process HfBr3(g) + e⁻ → HfBr2(g) + Br⁺(g) + 2e⁻ by ωB97M-V//ωB97X-D3(BJ) (remark: not checked against measurements; spin-contaminated) -> minimum energy thermochemically required for the reaction at 0 K 15.99 eV
loss of Br⁻ from SeBr4 on gas-phase electron attachment to leave neutral SeBr3 by CCSD(T)//ωB97X-D3(BJ) (remark: not checked against measurements) -> minimum energy thermochemically required for the reaction at 0 K -2.06 eV
the gas-phase dissociative ionization e⁻ + IrOBr2 → IrOBr⁺ + Br + 2 e⁻ by B2GP-PLYP-D3(BJ)//ωB97X-D3(BJ) (remark: not checked against measurements; spin-contaminated) -> minimum energy thermochemically required for the reaction at 0 K 12.51 eV
gas-phase ion-pair process e⁻ + TiF3(OH) → TiF3⁺ + OH⁻ + e⁻ by CCSD(T)//ωB97X-D3(BJ) (remark: not checked against measurements) -> minimum energy thermochemically required for the reaction at 0 K 12.28 eV